Crystal & System & Theory & Remark & Infrared intensity gained (per cell, as that of one line of the same height) [km/mol] \\
\hline
low-cristobalite SiO₂(101) (single-silanol coverage: 4.9 nm⁻²) & gain peak (mostly the rock of CH3 bonded to N) in the infrared difference spectrum (after less before, reacting groups only, field normal to the surface, 20 cm-1 line width) of the step Zr-O-H* + Hf(NMe2)4 → Zr-O-Hf(NMe2)3* + HNMe2 (earlier: ZrCl4 binds at O-H and loses Cl as HCl, then H2O replaces the grafted group's Cl with OH, releasing HCl (three times)), cell area 1.6 nm² & r2SCAN+rVV10 & not checked against measurements; the product may have lower forms & 35 \\